Compound, System, Method, Remark, "Eb(F) referenced to F interstitial 4.8 Å inside a-SiO₂, bound > 0, EF = EC of a-Hf₀.₅Zr₀.₅O₂ [eV]"
V_O with added F near the a-Hf₀.₅Zr₀.₅O₂/a-SiO₂ interface, 0.3 angstroms inside the Hf₀.₅Zr₀.₅O₂ (amorphous) from interface 1, HSE06, one site in one model; includes a wider rearrangement of the stack; its depth differs with its charge; not checked against measurements, 2.00